First-principles data

Compound; Case; Functional; Remark; Arrhenius activation energy of the reaction from the adsorbed state at 400 °C [eV]; log10 of the rate constant from the adsorbed state in s⁻¹ at 400 °C; log10 of the reaction probability per impingement at T = 400 °C
amorphous SiO2 with 4.1 OH per nm²; "reaction [C4H9O3P]H* + MoO2Cl2 → [C4H9O3P]MoO2Cl* + HCl at a full inhibitor layer of butylphosphonic acid (bound by BuPO3H2 + OH* → PC4H10O3* + H2O; 3.4 per nm²), 1.45 nm² cell, gas at 10 Pa"; transition-state theory on ωB97M-V//r2SCAN+rVV10; "not checked against measurements; one patch of a glass that a learned potential made; the slab has a lower form; with estimated vibrations"; 0.47; 9.7; -1.2